Computed values

compound & theory & result \\
\hline
the gas-phase protolysis IrCl(CO)3 + HCOOH → Ir(HCOO)(CO)3 + HCl & ωB97X-D3(BJ) & Ir-Cl distance (reacting bond in the first reactant) 2.33 Å; Ir-Cl Mayer bond order (reacting bond in the first reactant) 0.75; Hirshfeld charge on the Ir in the first reactant 0.00 e; H-O distance (reacting bond in the second reactant) 0.97 Å; H-O Mayer bond order (reacting bond in the second reactant) 0.95 \\
the gas-phase ligand exchange IrCp(CO)2 + AlCl3 → IrCl(CO)2 + AlCpCl2 & ωB97X-D3(BJ) & Ir-Cl distance (new bond in the first product) 2.23 Å; Ir-Cl Mayer bond order (new bond in the first product) 0.98; Hirshfeld charge on the Ir in the first product 0.11 e; Al-C distance (new bond in the second product) 2.19 Å; Al-C Mayer bond order (new bond in the second product) 2.18; Hirshfeld charge on the Al in the second product 0.46 e \\